Computed values

DFT (r2SCAN) predicts that monoclinic Si8P5S2 (space group C2/m) has a density of 1.76 g/cm³ and a cohesive energy of 4.23 eV/atom.